DFT results

C7H5N3O6 in P-1 was studied in M06-2X, where its theoretical smallest direct gap equals 6.751 eV.
Hf2PtGe in P2_1/m ((001) plane strained biaxially by +1%) was studied in GGA-PBEsol, where its density of states within about 0.2 eV of the Fermi level equals 0.654 states/eV per atom, its energy relative to the unstrained cell equals 2.388 meV/atom and its mean in-plane stress, positive in tension equals 1.934 GPa.
CO2 in Cmce was studied in RPA@r2SCAN, where its energy relative to the Pbcn structure equals -7.72 meV/atom.
BaRh3Zn2 in P6/mmm was studied in PET-OMat-S (machine-learned potential), where its energy of formation equals -0.3 eV per atom.